First-principles data

compound	case	method	remark	reaction threshold energy from thermochemistry at 0 K [eV]
gas-phase dissociative electron attachment e⁻ + Mo(CO)(CNMe) → Mo(CO)⁻ + CNMe	CNMe: methyl isocyanide	CCSD(T)//ωB97X-D3(BJ)	not checked against measurements; some of this molecule's thresholds have a large triples correction; a ground state's spin is unsure	0.76